r²SCAN+rVV10 predicts that Mn at the Ru(0001)/bilayer graphene coincidence interface (area per solute 0.82 nm², commensurate at 13:16 surface cells, twist angle of 13.9°, in-plane strains of -1% and -1% in the graphene) (remark: not checked against measurements; an idealized interface, with no sites tried inside the graphene) has a ΔE_seg^s, bulk Ru substitutional site → Ru fracture surface (negative if segregation is favored) of -0.71 eV.
r2SCAN predicts that Ag at the coincidence-lattice interface of Ru(0001) on Ti(0001) (interfacial solute density of one atom per 1.01 nm², 16:13 surface cells in coincidence at 13.9°, titanium layer strained by 2.2% and 2.2%) (remark: not checked against measurements; an idealized interface, with no sites tried inside the Ti; a lower structure may exist; the conductor would break within itself first) has a solute energy on the Ti cleavage surface minus that on a substitutional site in bulk Ru (negative means segregation) of -2.04 eV.